[ωB97M-V//r2SCAN+rVV10] amorphous SiO2 functionalized with 4.1 Si-CH3 groups per square nanometer, (dimethylamino)trimethylsilane adsorbed, 1.45 nm² supercell (remark: not checked against measurements; one patch of a glass that a learned potential made; the slab may have a lower form): non-dissociative adsorption energy (negative if bound) = -0.68 eV
[rev-vdW-DF2//r2SCAN+rVV10] a-Si3N4 surface bearing 4.3 NH2 groups and 4.3 NH groups per nm², MoCl5 adsorbed on a full inhibitor layer of pinacolborane (bound by HBpin + H* → BC6H12O2* + H2; 1.7 per nm²), 1.16 nm² supercell (remark: not checked against measurements; one patch of a glass that a learned potential made; the slab has a lower form): non-dissociative adsorption energy (negative if bound) = -0.77 eV
[rev-vdW-DF2//r2SCAN+rVV10] clean (100) surface of TiN, tetrakis(dimethylamido)molybdenum adsorbed, 1.16 nm² supercell (remark: not checked against measurements; crowded by its periodic images): non-dissociative adsorption energy (negative if bound) = -2.51 eV
[HSE06-D3(BJ)//r2SCAN+rVV10] Cu2O(100) slab with 5.6 bridge-bonded OH per nm² (native Cu oxide model), tetrakis(dimethylamido)hafnium adsorbed on a full inhibitor layer of butylphosphonic acid (bound by BuPO3H2 + OH* → PC4H10O3* + H2O; 5.6 per nm²), 1.43 nm² supercell (remark: not checked against measurements): non-dissociative adsorption energy (negative if bound) = -0.56 eV
[optB88-vdW//r2SCAN+rVV10] bare W(110), tetrakis(dimethylamido)hafnium adsorbed on a full inhibitor layer of C6H6 (bound by C6H6 → C6H5* + ½ H2; 2.7 per nm²), 1.48 nm² cell (remark: not checked against measurements): non-dissociative adsorption energy (negative if bound) = -1.08 eV
[optB88-vdW//r2SCAN+rVV10] bare Ru(0001) surface, (ethylcyclopentadienyl)(pyrrolyl)ruthenium adsorbed, 1.01 nm² supercell (remark: not checked against measurements; crowded by its periodic images; the adsorbed molecule has a nearly broken bond): non-dissociative adsorption energy (negative if bound) = -3.88 eV
[rev-vdW-DF2//r2SCAN+rVV10] bare Mo(110), triethylaluminium adsorbed on a full inhibitor layer of (dimethylamino)trimethylsilane (bound by SiMe3(NMe2) → SiC5H14N* + ½ H2; 2.0 per nm²), less one molecule per cell,, 1.54 nm² cell (remark: not checked against measurements): non-dissociative adsorption energy (negative if bound) = -2.25 eV
[optB88-vdW//r2SCAN+rVV10] bare Cu(111) surface, HfI4 adsorbed on a full inhibitor layer of ethanol (bound by EtOH → C2H5O* + ½ H2; 4.7 per nm²), less one molecule per cell,, 1.48 nm² supercell (remark: not checked against measurements; the inhibitors move aside, over an unknown barrier): non-dissociative adsorption energy (negative if bound) = -3.22 eV